With r2SCAN, intrinsic part, bands filled at 300 K, we obtain for SbTeS3 (P21/m) a r2SCAN spin Hall conductivity with spin polarization parallel to the spin current of 145 ħ/e S/cm and a spin Hall conductivity σ_SH from the r2SCAN meta-GGA of 2 ħ/e S/cm. Calculations on Pt3S2 (R32) with r2SCAN, intrinsic part, bands filled at 300 K yield a r2SCAN spin Hall conductivity with spin polarization parallel to the spin current of 108 ħ/e S/cm and a spin Hall conductivity σ_SH from the r2SCAN meta-GGA of 241 ħ/e S/cm. Calculations on orthorhombic platinum silicide (Pnma) with r2SCAN, intrinsic part, bands filled at 300 K yield a r2SCAN spin Hall conductivity with spin polarization parallel to the spin current of 88 ħ/e S/cm and a spin Hall conductivity σ_SH from the r2SCAN meta-GGA of 97 ħ/e S/cm. With r2SCAN, intrinsic part, bands filled at 300 K, we obtain for ScTa5C5 (C2/m) a r2SCAN spin Hall conductivity with spin polarization parallel to the spin current of 273 ħ/e S/cm and a spin Hall conductivity σ_SH from the r2SCAN meta-GGA of -558 ħ/e S/cm. With r2SCAN, intrinsic part, bands filled at 300 K, we obtain for PdAu2Ga3 (Pmc21) a r2SCAN spin Hall conductivity with spin polarization parallel to the spin current of 95 ħ/e S/cm and a spin Hall conductivity σ_SH from the r2SCAN meta-GGA of 38 ħ/e S/cm. With r2SCAN, intrinsic part, bands filled at 300 K, we obtain for sigma-Ta2Al (P42/mnm) a r2SCAN spin Hall conductivity with spin polarization parallel to the spin current of 421 ħ/e S/cm and a spin Hall conductivity σ_SH from the r2SCAN meta-GGA of -661 ħ/e S/cm. Calculations on LuPdGa (Pnma) with r2SCAN, intrinsic part, bands filled at 300 K (remark: two meshes differ by 25) yield a r2SCAN spin Hall conductivity with spin polarization parallel to the spin current of 31 ħ/e S/cm. Calculations on MgBi2 (C2/m) with r2SCAN, intrinsic part, bands filled at 300 K yield a r2SCAN spin Hall conductivity with spin polarization parallel to the spin current of 185 ħ/e S/cm and a spin Hall conductivity σ_SH from the r2SCAN meta-GGA of 498 ħ/e S/cm. Calculations on Ca3YPd4 (Pm) with r2SCAN, intrinsic part, bands filled at 300 K (remark: two meshes differ by 26) yield a r2SCAN spin Hall conductivity with spin polarization parallel to the spin current of 44 ħ/e S/cm. Calculations on Bi3O3Se (R-3) with r2SCAN, intrinsic part, bands filled at 300 K yield a r2SCAN spin Hall conductivity with spin polarization parallel to the spin current of 292 ħ/e S/cm and a spin Hall conductivity σ_SH from the r2SCAN meta-GGA of 68 ħ/e S/cm. With r2SCAN, intrinsic part, bands filled at 300 K, we obtain for ZrS5 (Cmcm) a r2SCAN spin Hall conductivity with spin polarization parallel to the spin current of 233 ħ/e S/cm and a spin Hall conductivity σ_SH from the r2SCAN meta-GGA of 156 ħ/e S/cm. Calculations on Zr3ZnN (Cmcm) with r2SCAN, intrinsic part, bands filled at 300 K yield a r2SCAN spin Hall conductivity with spin polarization parallel to the spin current of 1 ħ/e S/cm and a spin Hall conductivity σ_SH from the r2SCAN meta-GGA of -21 ħ/e S/cm. With r2SCAN, intrinsic part, bands filled at 300 K, we obtain for SnTe3 (P4/mmm) a r2SCAN spin Hall conductivity with spin polarization parallel to the spin current of 4 ħ/e S/cm and a spin Hall conductivity σ_SH from the r2SCAN meta-GGA of -69 ħ/e S/cm. With r2SCAN, intrinsic part, bands filled at 300 K, we obtain for Lu2Y (R-3m) (remark: without its moments) a r2SCAN spin Hall conductivity with spin polarization parallel to the spin current of 246 ħ/e S/cm and a spin Hall conductivity σ_SH from the r2SCAN meta-GGA of 185 ħ/e S/cm. Calculations on ZrGeTe (P4/nmm) with r2SCAN, intrinsic part, bands filled at 300 K yield a r2SCAN spin Hall conductivity with spin polarization parallel to the spin current of 60 ħ/e S/cm and a spin Hall conductivity σ_SH from the r2SCAN meta-GGA of -255 ħ/e S/cm. With r2SCAN, intrinsic part, bands filled at 300 K, we obtain for PaPt3 (P63/mmc) a r2SCAN spin Hall conductivity with spin polarization parallel to the spin current of 67 ħ/e S/cm and a spin Hall conductivity σ_SH from the r2SCAN meta-GGA of 235 ħ/e S/cm. With r2SCAN, intrinsic part, bands filled at 300 K, we obtain for RbPd2Tl9 (P6/mmm) a r2SCAN spin Hall conductivity with spin polarization parallel to the spin current of 277 ħ/e S/cm and a spin Hall conductivity σ_SH from the r2SCAN meta-GGA of -398 ħ/e S/cm. Calculations on MoPt4 (I4/m) with r2SCAN, intrinsic part, bands filled at 300 K yield a r2SCAN spin Hall conductivity with spin polarization parallel to the spin current of 76 ħ/e S/cm and a spin Hall conductivity σ_SH from the r2SCAN meta-GGA of 617 ħ/e S/cm. Calculations on HfTiZnN (Cmcm) with r2SCAN, intrinsic part, bands filled at 300 K yield a r2SCAN spin Hall conductivity with spin polarization parallel to the spin current of 89 ħ/e S/cm and a spin Hall conductivity σ_SH from the r2SCAN meta-GGA of -207 ħ/e S/cm. Calculations on GaSnSb (I4mm) with r2SCAN, intrinsic part, bands filled at 300 K yield a r2SCAN spin Hall conductivity with spin polarization parallel to the spin current of 196 ħ/e S/cm and a spin Hall conductivity σ_SH from the r2SCAN meta-GGA of 207 ħ/e S/cm. With r2SCAN, intrinsic part, bands filled at 300 K, we obtain for LaRu2Si2 (I4/mmm) a r2SCAN spin Hall conductivity with spin polarization parallel to the spin current of 109 ħ/e S/cm and a spin Hall conductivity σ_SH from the r2SCAN meta-GGA of 50 ħ/e S/cm. With r2SCAN, intrinsic part, bands filled at 300 K, we obtain for YZr3N4 (Pm-3m) a r2SCAN spin Hall conductivity with spin polarization parallel to the spin current of 0 ħ/e S/cm and a spin Hall conductivity σ_SH from the r2SCAN meta-GGA of -32 ħ/e S/cm. Calculations on Y4AsTe3 (Cmmm) with r2SCAN, intrinsic part, bands filled at 300 K yield a r2SCAN spin Hall conductivity with spin polarization parallel to the spin current of 37 ħ/e S/cm and a spin Hall conductivity σ_SH from the r2SCAN meta-GGA of -22 ħ/e S/cm. With r2SCAN, intrinsic part, bands filled at 300 K, we obtain for InSnTe2 (R-3m) (remark: two meshes differ by 14) a r2SCAN spin Hall conductivity with spin polarization parallel to the spin current of 7 ħ/e S/cm. With r2SCAN, intrinsic part, bands filled at 300 K, we obtain for TiW3 (Fm-3m) a r2SCAN spin Hall conductivity with spin polarization parallel to the spin current of 0 ħ/e S/cm and a spin Hall conductivity σ_SH from the r2SCAN meta-GGA of -464 ħ/e S/cm. With r2SCAN, intrinsic part, bands filled at 300 K, we obtain for Nb6PdGa (Pm-3) (remark: without its moments) a r2SCAN spin Hall conductivity with spin polarization parallel to the spin current of 36 ħ/e S/cm and a spin Hall conductivity σ_SH from the r2SCAN meta-GGA of -408 ħ/e S/cm.